DFT results

otherwise H-covered Si(110), gain peak (mostly the symmetric Ge-H stretch of GeH3 bonded to Ge) in the infrared difference spectrum (after less before, reacting groups only, field normal to the surface, 20 cm-1 line width) of the step GeH4(g) → GeH3* + H* (at two bonded surface atoms (bare Ge and bare Ge)), 1.3 nm² cell
functional: r2SCAN+rVV10
remark: not checked against measurements; the product may have lower forms
IR intensity gain per cell, expressed as a single line of equal peak height: 42 km/mol

MoC (space group P-6m2), Os on Mo's site
functional: r2SCAN meta-GGA
remark: not checked against measurements
solution energy of Os relative to bulk Os and bulk Mo: 0.82 eV